First-principles data

Crystal & Symmetry & System & Functional & Remark & Valence band maximum below the vacuum level [eV] \\
\hline
MgHg4STe4(100) & I-4m2, no. 119 & 9.1 Å film & N12-SX & - & 5.3 \\
LiAgSO4 & I-4 & (100) surface, 12.7 Å film & r²SCAN & - & 6.9 \\
Ca2MgO3(001) & Immm, no. 71 & 19.5 Å film & r²SCAN+D4 & - & 3.4 \\
In3SeF7 & - & freestanding sheet & HSE & doubtful & 8.3 \\
germanium monoxide & - & freestanding sheet & LDA & - & 6.0 \\
BiCoO3 & Pnma & (001) surface, 10.6 Å film & HSE & - & 5.0 \\
perovskite YGaO3(100) & Pnma, no. 62 & 8.3 Å film & GGA-PBEsol & - & 6.2 \\
Mg2CdZnSe4(11-20) & P3m1, no. 156 & 8.3 Å film & HSE & - & 6.5 \\
Mg2Ga2S2Se3 & P-3m1, no. 164 & freestanding sheet, 1 layer & rVV10 & - & 5.0 \\
InAl2NAs2 & - & (11-20) film, about 8 Å thick (on the ordered crystal's own axes), with P for the outermost As & TASK & - & 5.6 \\
ZrTeSe4 & P2/m & sheet, 1 layer & HSE06+D3 & - & 6.0 \\
scandium(III) telluride(10-11) & R-3c, no. 167 & 8.9 Å film & HSE & - & 5.8 \\